DFT results

Task: estimate the DFT-HSE06 result for Sc₂Ti₂O₅Se₂ [I4/mmm, #139].
Answer: theoretical band gap 1.29 eV